DFT results

Q: What does LDA give for LiScCo4Se8 (F-43m)?
A: The ΔEf is -0.49 eV per atom.

Q: What does PBEsol give for TaCd₃ (Pm3̄m)?
A: The mass per unit volume is 11.46 g/cc, the nearest-neighbor distance averaged over all atoms is 2.983 Å, the unit-cell edge length a is 4.218 Å and the mean Ta-site bond distance (CN = 12) is 2.983 Å.

Q: What does r2SCAN+D3(BJ) give for ordered Hg₀.₅Zn₀.₅Se (P3̄m1)?
A: The ΔEf is -0.37 eV per atom.

Task: estimate the MS2 result for HgCoOSe (P3m1) (remark: not the ground state).
Answer: net magnetization 0.60 μ_B/atom